First-principles data

Q: What does HLE16 give for RbCsZn2AsP (C2/m, no. 12)?
A: The directionally averaged hole effective mass (harmonic mean) is 0.244 mₑ.

Q: What does HSE give for ordered CdI1.5Cl1.5 (C2, no. 5)?
A: The directionally averaged hole effective mass (harmonic mean) is 1.794 mₑ, the GH is 1.37 GPa, the Young's modulus (Voigt–Reuss–Hill average) is 3.50 GPa, the highest Γ-point phonon frequency of the simulation cell is 273.2 cm⁻¹, the Poisson's ratio from the Hill-averaged bulk and shear moduli is 0.280 and the longitudinal wave velocity of the polycrystalline aggregate is 1.209 km s⁻¹.